DFT results

At the EAM (force field) level, PtNi4Cu4 [I4/mmm] shows an arithmetic mean of the Voigt and Reuss shear moduli of 71.55 GPa, a Young's modulus E in the Hill approximation of 188.2 GPa, a C11 of 280.6 GPa, a C12 of 77.37 GPa, a C13 of 145.1 GPa and a C33 of 227.7 GPa.
At the MACE-MPA-0 (machine-learned potential) level, V4Pt5Pd [P4/mmm] shows an arithmetic mean of the Voigt and Reuss shear moduli of 99.90 GPa, a Young's modulus E in the Hill approximation of 261.4 GPa, a C11 of 411.8 GPa, a C12 of 114.0 GPa, a C13 of 156.6 GPa and a C33 of 369.8 GPa.
According to MACE-MPA-0 (machine-learned potential), IrNi5 [C2/m] has an arithmetic mean of the Voigt and Reuss shear moduli of 102.2 GPa, a Young's modulus E in the Hill approximation of 267.8 GPa, a ν (Hill average) of 0.310, a polycrystalline P-wave velocity of 5.670 km/s, a polycrystalline transverse sound velocity of 2.974 km/s and a Debye temperature (elastic) of 437.0 K.
According to rVV10, Mo2SSe3 [Pmn2_1] has an arithmetic mean of the Voigt and Reuss shear moduli of 31.80 GPa, a Young's modulus E in the Hill approximation of 79.04 GPa and a ν (Hill average) of 0.243.
At the MACE-MPA-0 (machine-learned potential) level, PtPdNi2 [R-3m] shows an arithmetic mean of the Voigt and Reuss shear moduli of 64.74 GPa, a Young's modulus E in the Hill approximation of 175.4 GPa, a C11 of 331.3 GPa, a C12 of 157.1 GPa, a C13 of 135.0 GPa and a C33 of 300.3 GPa.
According to MACE-MPA-0 (machine-learned potential), Sc2GeTe [P6_3/mmc] has an arithmetic mean of the Voigt and Reuss shear moduli of 44.68 GPa, a Young's modulus E in the Hill approximation of 109.3 GPa, a C11 of 109.4 GPa, a C12 of 32.52 GPa, a C13 of 45.85 GPa and a C33 of 132.2 GPa.
At the EAM (force field) level, CoNiCuAl [F-43m] shows an arithmetic mean of the Voigt and Reuss shear moduli of 36.16 GPa, a Young's modulus E in the Hill approximation of 98.50 GPa, a C11 of 129.5 GPa, a C12 of 113.5 GPa, a C44 of 86.05 GPa and a ν (Hill average) of 0.362.
According to MACE-MPA-0 (machine-learned potential), Cu2SiSSe2 [Cmc21] has an arithmetic mean of the Voigt and Reuss shear moduli of 24.83 GPa, a Young's modulus E in the Hill approximation of 66.02 GPa, a ν (Hill average) of 0.330, a polycrystalline P-wave velocity of 4.532 km/s, a polycrystalline transverse sound velocity of 2.285 km/s and a Debye temperature (elastic) of 280.6 K.
According to MACE-MPA-0 (machine-learned potential), Sr2ScTiO6 [Fm-3m] has an arithmetic mean of the Voigt and Reuss shear moduli of 66.84 GPa, a Young's modulus E in the Hill approximation of 174.1 GPa, a C11 of 275.2 GPa, a C12 of 82.77 GPa, a C44 of 52.19 GPa and a highest zone-center phonon frequency of the computed cell of 737.5 cm^-1.
According to PET-OMat-S (machine-learned potential), Sc6Te4S [C2/m] has an arithmetic mean of the Voigt and Reuss shear moduli of 28.48 GPa, a Young's modulus E in the Hill approximation of 72.31 GPa, a highest zone-center phonon frequency of the computed cell of 367.8 cm^-1, a ν (Hill average) of 0.270, a polycrystalline P-wave velocity of 4.285 km/s and a polycrystalline transverse sound velocity of 2.406 km/s.
According to SevenNet-0 (machine-learned potential), SrCa2LaNi8 [R3m] has an arithmetic mean of the Voigt and Reuss shear moduli of 27.35 GPa, a Young's modulus E in the Hill approximation of 74.64 GPa, a C11 of 134.3 GPa, a C12 of 74.78 GPa, a C13 of 67.03 GPa and a C33 of 140.4 GPa.
At the PET-OMAD-S (machine-learned potential) level, Ti5Pt [P2/m] shows an arithmetic mean of the Voigt and Reuss shear moduli of 24.46 GPa, a Young's modulus E in the Hill approximation of 68.75 GPa, a ν (Hill average) of 0.406, a polycrystalline P-wave velocity of 4.513 km/s, a polycrystalline transverse sound velocity of 1.799 km/s and a Debye temperature (elastic) of 241.2 K.
According to DFT (PBEsol), Hf3ZrO8 [I-42m] has an arithmetic mean of the Voigt and Reuss shear moduli of 76.19 GPa, a Young's modulus E in the Hill approximation of 203.1 GPa, a ΔH_mix relative to HfO2 (P42/nmc) and ZrO2 (P42/nmc) of 0.655 meV/atom and a ν (Hill average) of 0.333.
At the EAM (force field) level, Ti4MoNi [P4/mmm] shows an arithmetic mean of the Voigt and Reuss shear moduli of 48.55 GPa, a Young's modulus E in the Hill approximation of 129.8 GPa, a C11 of 174.2 GPa, a C12 of 114.7 GPa, a C13 of 119.9 GPa and a C33 of 140.5 GPa.
At the vdW-DF level, Rb2TiBr2Cl4 [I4/mmm] shows an arithmetic mean of the Voigt and Reuss shear moduli of 6.71 GPa, a Young's modulus E in the Hill approximation of 17.30 GPa, a highest zone-center phonon frequency of the computed cell of 305.6 cm^-1, a ΔH_mix relative to Rb2TiBr6 (Fm-3m) and Rb2TiCl6 (Fm-3m) of 2.702 meV/atom, a ν (Hill average) of 0.289 and a polycrystalline P-wave velocity of 2.744 km/s.
At the PET-OMat-S (machine-learned potential) level, MgBePb2P4 [I-4] shows an arithmetic mean of the Voigt and Reuss shear moduli of 29.26 GPa, a Young's modulus E in the Hill approximation of 74.83 GPa, a C11 of 78.89 GPa, a C12 of 43.83 GPa, a C13 of 43.47 GPa and a C33 of 88.56 GPa.
At the DFT (PBEsol) level, Ca2SiTeSe3 [Amm2] shows an arithmetic mean of the Voigt and Reuss shear moduli of 23.52 GPa, a Young's modulus E in the Hill approximation of 58.87 GPa, a ν (Hill average) of 0.251, a polycrystalline P-wave velocity of 4.171 km/s, a polycrystalline transverse sound velocity of 2.404 km/s and a Debye temperature (elastic) of 263.1 K.
According to SevenNet-0 (machine-learned potential), AcCuF6 [R-3m] has an arithmetic mean of the Voigt and Reuss shear moduli of 27.33 GPa, a Young's modulus E in the Hill approximation of 75.16 GPa, a C11 of 145.5 GPa, a C12 of 78.84 GPa, a C13 of 71.80 GPa and a C33 of 167.4 GPa.
At the r2SCAN meta-GGA level, Cs2IBr3 [Cm] shows an arithmetic mean of the Voigt and Reuss shear moduli of 2.84 GPa, a Young's modulus E in the Hill approximation of 7.70 GPa, a ν (Hill average) of 0.357, a polycrystalline P-wave velocity of 1.908 km/s, a polycrystalline transverse sound velocity of 0.899 km/s and a Debye temperature (elastic) of 81.85 K.
At the PET-OMat-S (machine-learned potential) level, TiPd3Zn2 [P4/mmm] shows an arithmetic mean of the Voigt and Reuss shear moduli of 47.13 GPa, a Young's modulus E in the Hill approximation of 127.2 GPa, a C11 of 182.8 GPa, a C12 of 109.6 GPa, a C13 of 126.4 GPa and a C33 of 176.6 GPa.
According to PET-OMat-S+D3(BJ) (machine-learned potential), Au2BrI [P42cm] has an arithmetic mean of the Voigt and Reuss shear moduli of 6.62 GPa, a Young's modulus E in the Hill approximation of 17.71 GPa, a C11 of 26.33 GPa, a C12 of 13.76 GPa, a C13 of 14.87 GPa and a C33 of 23.20 GPa.
According to EAM (force field), Co4NiCu2 [C2/m] has an arithmetic mean of the Voigt and Reuss shear moduli of 65.46 GPa, a Young's modulus E in the Hill approximation of 172.9 GPa, a highest zone-center phonon frequency of the computed cell of 287.8 cm^-1, a ΔH_mix relative to Co5Cu2 (C2/m) and Ni5Cu2 (C2/m) of 0.686 meV/atom, a ν (Hill average) of 0.321 and a polycrystalline P-wave velocity of 5.292 km/s.
According to PET-MAD-S 1.6 (machine-learned potential), Zn3Hg4STe6 [Cm] has an arithmetic mean of the Voigt and Reuss shear moduli of 17.99 GPa, a Young's modulus E in the Hill approximation of 47.54 GPa, a highest zone-center phonon frequency of the computed cell of 244.8 cm^-1, a ν (Hill average) of 0.321, a polycrystalline P-wave velocity of 3.143 km/s and a polycrystalline transverse sound velocity of 1.612 km/s.
According to PET-OMAD-S (machine-learned potential), Sn4Hf3ZrS12 [Pm] has an arithmetic mean of the Voigt and Reuss shear moduli of 19.85 GPa, a Young's modulus E in the Hill approximation of 49.31 GPa, a highest zone-center phonon frequency of the computed cell of 322.7 cm^-1, a ΔH_mix relative to SnZrS3 (Pnma) and SnHfS3 (Pnma) of 0.054 meV/atom, a ν (Hill average) of 0.242 and a polycrystalline P-wave velocity of 3.293 km/s.
At the SevenNet-0 (machine-learned potential) level, Co8P8Te5Se3 [P1] shows an arithmetic mean of the Voigt and Reuss shear moduli of 37.16 GPa, a Young's modulus E in the Hill approximation of 100.2 GPa, a highest zone-center phonon frequency of the computed cell of 346.0 cm^-1, a ΔH_mix relative to CoPSe (Pbca) and CoPTe (Pbca) of 7.423 meV/atom, a ν (Hill average) of 0.348 and a polycrystalline P-wave velocity of 4.806 km/s.
According to PET-OMat-S (machine-learned potential), AuCuNi3Sn2 [Cm] has an arithmetic mean of the Voigt and Reuss shear moduli of 26.76 GPa, a Young's modulus E in the Hill approximation of 74.29 GPa, a ν (Hill average) of 0.388, a polycrystalline P-wave velocity of 3.847 km/s, a polycrystalline transverse sound velocity of 1.646 km/s and a Debye temperature (elastic) of 218.9 K.
At the PET-MAD-S 1.6 (machine-learned potential) level, In5P2As3 [C2] shows an arithmetic mean of the Voigt and Reuss shear moduli of 26.30 GPa, a Young's modulus E in the Hill approximation of 68.72 GPa, a ν (Hill average) of 0.307, a Vickers hardness (empirical model) of 3.971 GPa, a polycrystalline P-wave velocity of 4.243 km/s and a polycrystalline transverse sound velocity of 2.241 km/s.
At the MACE-MPA-0 (machine-learned potential) level, Ca2AuO2Br [R-3m] shows an arithmetic mean of the Voigt and Reuss shear moduli of 22.23 GPa, a Young's modulus E in the Hill approximation of 59.06 GPa, a C11 of 93.51 GPa, a C12 of 48.16 GPa, a C13 of 31.60 GPa and a C33 of 107.1 GPa.
At the SevenNet-l3i5 (machine-learned potential) level, CdCa4O5 [C2/m] shows an arithmetic mean of the Voigt and Reuss shear moduli of 60.64 GPa, a Young's modulus E in the Hill approximation of 152.6 GPa, a highest zone-center phonon frequency of the computed cell of 438.5 cm^-1, a ν (Hill average) of 0.258, a polycrystalline P-wave velocity of 6.679 km/s and a polycrystalline transverse sound velocity of 3.814 km/s.
According to SevenNet-l3i5+D3(BJ) (machine-learned potential), Sn3Ge2S5Se5 [Cm] has an arithmetic mean of the Voigt and Reuss shear moduli of 15.97 GPa, a Young's modulus E in the Hill approximation of 40.57 GPa and a ν (Hill average) of 0.270.
According to rev-vdW-DF2, Sb2Se3 [C2/m] has an arithmetic mean of the Voigt and Reuss shear moduli of 23.78 GPa, a Young's modulus E in the Hill approximation of 59.18 GPa and a ν (Hill average) of 0.244.
According to MACE-MPA-0 (machine-learned potential), Pd3Pt3Ge8 [P2/m] has an arithmetic mean of the Voigt and Reuss shear moduli of 21.07 GPa, a Young's modulus E in the Hill approximation of 59.45 GPa, a highest zone-center phonon frequency of the computed cell of 213.7 cm^-1, a ΔH_mix relative to Pt3Ge4 (R-3m) and Pd3Ge4 (R-3m) of -2.192 meV/atom, a ν (Hill average) of 0.411 and a polycrystalline P-wave velocity of 3.758 km/s.